DFT results

## Co in P63/mmc, (30-32) surface, unreconstructed, terrace ending in a close pair of planes, vicinal to (10-11), second lowest-energy edge termination in PBEsol, whose least coordinated atom is Co with 6 neighbours
RPBE on rescaled PBEsol geometries results
remark: not checked against measurements
WF: 4.35 eV
experiment: Co (hcp, P63/mmc): work function = 5 eV